Compound  Symmetry  System  Method  Remark  m<sub>e</sub>* [m_0]
Rb2CdSnTe4  I-42m  -  hybrid DFT (HSE06)  -  0.36
Ruddlesden-Popper Sr<sub>2</sub>SnO<sub>4</sub>  No. 139  pressure: 3 GPa  MVS  -  0.37
intermetallic TiRhCuSn  No. 216  -  HISS  doubtful: the gap is so narrow that the bands may be inverted  1.09
C<sub>6</sub>H<sub>8</sub>N<sub>2</sub>O<sub>2</sub>  No. 14  biaxially strained by +2.4% in the (001) plane  r²SCAN+D3(BJ)  doubtful: the cell may not be fully relaxed  2.78
scandium bismuth sulfide (ScBiS<sub>3</sub>)  No. 161  biaxially strained by +2% in the (0001) plane  r²SCAN+rVV10  doubtful  0.75
magnesium titanium oxide (Mg<sub>6</sub>TiO<sub>8</sub>)  No. 225  uniaxial [001] strain of +1%  DFT (r2SCAN)  doubtful  3.10
Sr2B2SiO7  P-421m  -  DFT (r2SCAN)  -  0.57
lanthanum sodium bismuth sulfide (LaNa<sub>2</sub>BiS<sub>4</sub>)  No. 2  uniaxial [001] strain of -2%  DFT (r2SCAN)  -  0.92
C<sub>8</sub>H<sub>20</sub>Cl<sub>4</sub>Se<sub>2</sub>Sn  No. 14  pressure: 0.5 GPa  rVV10  -  1.56
AsSeF  No. 186  -  DFT (r2SCAN)  -  0.20
zinc actinium oxide (ZnAc<sub>2</sub>O<sub>4</sub>)  No. 139  biaxially strained by +0.5% in the (001) plane  DFT (r2SCAN)  -  0.50
OCl<sub>2</sub>  No. 141  -  GLLB-SC  -  1.48
ordered Si<sub>0.5</sub>Ge<sub>0.5</sub>  No. 187  biaxially strained by -0.75% in the (10-10) plane  DFT (PBEsol)  doubtful: the gap is so narrow that the bands may be inverted  0.31
La2Si2O7  P21  -  DFT (r2SCAN)  doubtful: two programs disagree under PBEsol  1.43
BaCaSbH  No. 186  -  DFT (r2SCAN)  doubtful  1.00
In<sub>2</sub>Si<sub>2</sub>O<sub>7</sub>  No. 227  pressure: 15 GPa  DFT (r2SCAN)  -  0.33
ZnAlAsSe  R3m  -  DFT (PBEsol)  -  0.11
Ca4P2BrI  R-3m  -  DFT (PBEsol)  -  0.44
MgCd<sub>3</sub>S<sub>2</sub>Se<sub>2</sub>  No. 160  -  DFT (r2SCAN)  -  0.15
C4Br2F6Te  C2/c  at 3 GPa  r²SCAN+D3(BJ)  -  2.74
NaRb<sub>2</sub>Ag<sub>3</sub>BiSb  No. 160  -  DFT (r2SCAN)  -  0.29
ordered In<sub>0.2</sub>Ga<sub>0.8</sub>N  No. 8  pressure: 1.5 GPa  r²SCAN+rVV10  -  0.14
sodium mercury gallium sulfide (NaHg<sub>2</sub>GaS<sub>4</sub>)  No. 121  biaxially strained by +0.75% in the (001) plane  DFT (PBEsol)  -  0.11
Li<sub>2</sub>InBS<sub>4</sub>  No. 39  -  SCAN+rVV10  -  0.45
CsIF<sub>6</sub>  No. 166  -  DFT (r2SCAN)  doubtful  2.21
calcium indium telluride (CaIn<sub>2</sub>Te<sub>4</sub>)  No. 97  biaxially strained by -1.5% in the (001) plane  DFT (r2SCAN)  -  0.24
potassium sodium manganese hydride (KNaMnH<sub>6</sub>)  No. 131  -  DFT (PBEsol)  -  1.58
C2H9N11O8  C2/c  -  DFT-LDA  doubtful  5.38
Na<sub>2</sub>AlBSe<sub>4</sub>  No. 82  -  r²SCAN-L  -  0.25
Fr2NaLiS2  P-4m2  -  hybrid DFT (HSE06)  -  0.25
C<sub>8</sub>H<sub>6</sub>N<sub>2</sub>S<sub>6</sub>  No. 14  pressure: 0.5 GPa  DFT-LDA  -  0.76
HfZrSiO<sub>6</sub>  No. 156  lattice fixed to that of HfZrTiO<sub>6</sub>  DFT (PBEsol)  -  1.42